Compound  Space group  System  Theory  Remark  net spin moment [μ_B/atom]
CoCu3Al4(1 1 0) slab  P4/mmm  10.3 Å film  WC  -  0.0
FePd6Au5(0 1 0) slab  Cmmm  17.9 Å film  HSE06  -  0.4
orthorhombic EuF3(0 1 0) slab  -  10.5 Å film  PBEsol  -  1.5
Pd3PtNi6  Pm  -  PBEsol  -  0.5
Fe2CoNi(11-20) slab  R3m  6.2 Å film  LDA  -  2.0
HoAu2In  Fm-3m  -  PBEsol+SOC  -  0.9
RbKMn2Cl6  Cmmm  -  PBEsol  -  1.0
NdCoSb2(1 0 0) slab  P4/nmm  4.3 Å film  PBEsol  doubtful: the cells may be in different spin or electronic states, so their differences needn't come from the stated change  0.7
LaCo2SiP  I4mm  -  LDA  -  0.2
Hf5MnFe4  P4/mmm  -  HSE06  doubtful: the run may have ended in a false, metastable or unconverged electronic or spin state  0.1
CsCaMnCl6(1 0 0) slab  C2  10.4 Å film  HSE06  -  0.4
TiCu3  Pm-3m  -  LDA  -  0.2
MnCo3Al4  P4/mmm  -  WC  -  0.2
RbGeVCl6  P312  -  LDA  -  0.2
GdY2Zn6Al6  Fmmm  -  HSE06  -  0.5
Ti2PdCu2Zn2(10-11) slab  R-3m  3.6 Å film  PBEsol  -  0.2
Cs2NaFeCl6 double perovskite(1 1 0) slab  -  14.5 Å film  HISS  -  0.5
DyAgAu4  I-4m2  -  HSE06  -  0.7
Ag2MoBr6  R-3  sheet, 1 layer  LDA  -  0.2
cubic Mn2FeGa(1 1 0) slab  -  6.0 Å film  r2SCAN  -  2.2
IrFe3Ru5  Imm2  -  r2SCAN  -  0.8
Co3AgCu3(11-20) slab  R3m  6.4 Å film  PBEsol  -  0.7
Pt3Ir2Co  Cmmm  -  LDA  -  0.4
KCoCl3  -  (10-10) slab, about 12 Å thick (on the ordered crystal's own axes), with Cs for the outermost K  PBEsol  -  0.6
Cs2TlMnCl6(1 1 0) slab  Fm-3m  7.5 Å film  r²SCAN+SOC  -  0.4
CeAu4ZnGa  I-4m2  -  r2SCAN  -  0.1
MgCoO3  R-3  (0001) surface, 13.5 Å film  optPBE-vdW  -  0.2
FeRh5Ga4(1 0 1) slab  P4/mmm  11.7 Å film  r2SCAN  -  0.4
NbMnCoGa  F-43m  (110) surface, 10.4 Å film  LDA  -  0.3
La3Fe2B2N3  I4/mmm  -  r²SCAN+rVV10  -  0.3
CrTaC2  P4/mmm  (110) surface, 8.6 Å film  HSE06  doubtful  0.6
MnGa3  Fmmm  -  PBEsol  -  0.5